Simulation summary

## SiF2 adsorbed on Ir(211)
RPBE//rev-vdW-DF2 results
remark: the same calculation in rev-vdW-DF2 missed its lab check on binding energies
harmonic ΔG_ads at 200 °C, 10 Pa: -1.57 eV
harmonic ΔG_ads at 300 °C, 10 Pa: -1.32 eV
harmonic ΔG_ads at 400 °C, 10 Pa: -1.07 eV

## NH3 on the mixed hafnium/nitrogen-terminated HfN (100) surface
r²SCAN+rVV10//rev-vdW-DF2 results
remark: the same calculation in rev-vdW-DF2 missed its lab check on binding energies; the program warned about an electronic state
harmonic ΔG_ads at 200 °C, 10 Pa: -0.08 eV
harmonic ΔG_ads at 300 °C, 10 Pa: 0.13 eV
harmonic ΔG_ads at 400 °C, 10 Pa: 0.33 eV

## TaF3/Al3Ta(110) (Al-terminated)
rev-vdW-DF2 results
remark: this method missed its lab check on binding energies
harmonic ΔG_ads at 200 °C, 10 Pa: -1.98 eV
harmonic ΔG_ads at 300 °C, 10 Pa: -1.71 eV
harmonic ΔG_ads at 400 °C, 10 Pa: -1.44 eV

## Hacac adsorbed on Al/Ir-terminated IrAl(110), Hacac: acetylacetone (enol)
r²SCAN+rVV10//rev-vdW-DF2 results
remark: the same calculation in rev-vdW-DF2 missed its lab check on binding energies
harmonic ΔG_ads at 200 °C, 10 Pa: -0.22 eV
harmonic ΔG_ads at 300 °C, 10 Pa: 0.10 eV
harmonic ΔG_ads at 400 °C, 10 Pa: 0.41 eV